First-principles data

hybrid DFT (HSE06) run on Li2RhScO4 [No. 164], at 2.5 GPa finished: calculated band gap = 2.94 eV
DFT (r2SCAN) run on In2Ge2O7 [No. 227] finished: calculated band gap = 2.07 eV [experiment: In2Ge2O7 (C2/m): band gap 4.43 eV]
PBE+D3(BJ) run on TaNBr [No. 164], +1.5% biaxial strain in the (0001) plane finished: calculated band gap = 0.00 eV
DFT (PBEsol) run on CaMg14Zr [No. 187] finished: calculated band gap = 0.00 eV